Simulation summary

Calculations on a free-standing (010) film of 6 cation layers cut from polar orthorhombic (Pca21) ZrO2 (polar axis c, with 1 × (O replaced by 2 Cl) on each face per 27 Å² cell) with r²SCAN+rVV10 (remark: not checked against measurements) yield a polar displacement in the film's middle as a share of the bulk's (along the bulk's direction) of 107 %, a polar displacement of the cations relative to the anions in the film's middle (in-plane magnitude) of 0.308 Å and a polar displacement of the cations relative to the anions in the film's middle (out-of-plane magnitude) of 0.000 Å.

With r²SCAN+rVV10, we obtain for a vacuum-separated Hf0.5Zr0.5O2 (101) slab containing 8 cation planes and constructed from the non-centrosymmetric orthorhombic structure (space group Pca2_1) (polar axis along c, alternating Hf/Zr layers, 1 F⁻ added to the positive face and 1 F substituted for O on the negative face per 1×2 cell (74 Å²)) (remark: not checked against measurements) a polar displacement in the film's middle as a share of the bulk's (along the bulk's direction) of 81 %, a polar displacement of the cations relative to the anions in the film's middle (in-plane magnitude) of 0.191 Å and a polar displacement of the cations relative to the anions in the film's middle (toward the positive face) of 0.140 Å.

With r²SCAN+rVV10, we obtain for a vacuum-separated HfO2 (011) slab containing 8 cation planes and constructed from the non-centrosymmetric orthorhombic structure (space group Pca2_1) (spontaneous polarization along c, positive termination gains 2 F⁻ and negative termination has 2 O swapped for F, both per 37 Å²) (remark: not checked against measurements; it may have no barrier to the lower form; only metastable) a polar displacement in the film's middle as a share of the bulk's (along the bulk's direction) of 190 %, a polar displacement of the cations relative to the anions in the film's middle (in-plane magnitude) of 0.375 Å and a polar displacement of the cations relative to the anions in the film's middle (toward the positive face) of 0.396 Å.